With r2SCAN meta-GGA, we obtain for trigonal Cs<sub>3</sub>Hg<sub>2</sub>F<sub>9</sub> (No. 164) a hole mass (in the ab plane) of 2.1 m_e and a hole mass (along c) of 15 m_e. With r²SCAN+U, we obtain for Cr2TiO5 (C2/c) a hole mass (at 7° from c) of 10 m_e, a hole mass (at 7° from the normal to the bc plane) of 20 m_e and a hole mass (along b) of 20 m_e. Calculations on monoclinic LiAc<sub>2</sub>BiO<sub>6</sub> (No. 14) with r2SCAN meta-GGA yield a hole mass (along b) of 1.4 m_e, a hole mass (at 17° from the normal to the bc plane) of 1.9 m_e and a hole mass (at 17° from c) of 2.9 m_e. With r2SCAN meta-GGA, we obtain for orthorhombic Cs<sub>4</sub>Mg<sub>3</sub>F<sub>10</sub> (No. 64) a hole mass (along a) of 2.4 m_e. Calculations on monoclinic Na<sub>2</sub>NiF<sub>5</sub> (No. 15) with r²SCAN+U yield a hole mass (at 3° from c) of 7.9 m_e. With r2SCAN meta-GGA, we obtain for triclinic NH<sub>4</sub>Zn<sub>4</sub>(NH<sub>3</sub>)(PO<sub>4</sub>)<sub>3</sub> (No. 2) a hole mass (at 14° from a) of 7.1 m_e and a hole mass (at 14° from the normal to the ac plane) of 12 m_e. Calculations on RbKAs2S4 (C2) with r²SCAN+rVV10 yield a hole mass (at 2° from c) of 2.1 m_e, a hole mass (at 2° from the normal to the bc plane) of 6.4 m_e and a hole mass (along b) of 11 m_e. With r2SCAN meta-GGA, we obtain for orthorhombic Bi<sub>3</sub>SbO<sub>7</sub> (No. 20) a hole mass (along a) of 1.2 m_e, a hole mass (along b) of 2.3 m_e and a hole mass (along c) of 7.4 m_e. With r²SCAN+rVV10, we obtain for monoclinic TaTeBr<sub>9</sub> (No. 11) a hole mass (at 13° from c) of 1.8 m_e, a hole mass (at 13° from the normal to the bc plane) of 3.4 m_e and a hole mass (along b) of 4.5 m_e. Calculations on C16H24Mn2N2O10 (P-1) with r²SCAN+rVV10 yield a hole mass (at 10° from [110]) of 3.1 m_e and a hole mass (at 2° from [1−10]) of 8.7 m_e. With r²SCAN+rVV10, we obtain for hexagonal FrAs<sub>4</sub>O<sub>6</sub>At (No. 191) a hole mass (in the ab plane) of 0.60 m_e. Calculations on triclinic C<sub>22</sub>H<sub>28</sub>K<sub>2</sub>O<sub>14</sub> (No. 2) with r²SCAN+rVV10 yield a hole mass (at 8° from a) of 37 m_e. Calculations on tetragonal AgInGeTe<sub>4</sub> (No. 82) with r²SCAN+rVV10 yield a hole mass (in the ab plane) of 0.49 m_e and a hole mass (along c) of 0.55 m_e. Calculations on CeSe2Cl2 (C2/m) with r²SCAN+rVV10 yield a hole mass (along [101]) of 0.89 m_e and a hole mass (along [10−1]) of 8.2 m_e. With r2SCAN meta-GGA, we obtain for monoclinic KLa(NH<sub>2</sub>)<sub>4</sub> (No. 15) a hole mass (at 2° from a) of 2.7 m_e, a hole mass (along b) of 8.0 m_e and a hole mass (at 2° from the normal to the ab plane) of 8.7 m_e. Calculations on AgFe2Mo3O12 (P-1) with r²SCAN+U yield a hole mass (along b) of 14 m_e.